The reaction HfCp(NMe2)3 → Hf(C5H5)(NMe2)2* + NMe2* (HfCp(NMe2)3 = (cyclopentadienyl)tris(dimethylamido)hafnium) at a full inhibitor layer of 2,2,6,6-tetramethyl-3,5-heptanedione (enol) (bound by Hthd → C11H19O2* + ½ H2; 1.3 per nm²) on bare copper(111) (1.48 nm² of surface per supercell) was studied in r²SCAN+rVV10 (remark: an unconfirmed saddle; the inhibitors move aside, over an unknown barrier), where its reacting Hf-N distance at the transition state equals 2.93 Å, its reacting Hf-Cu distance at the transition state equals 3.19 Å and its reacting N-Cu distance at the transition state equals 1.99 Å.